Calculated properties

1. C20H14F4O4 in P-1: r²SCAN+rVV10 mean Bader atomic volume of carbon 9.6 Å^3, mean Bader atomic volume of hydrogen 5.8 Å^3, mean Bader atomic volume of oxygen 14.9 Å^3, mean Bader atomic volume of fluorine 16.1 Å^3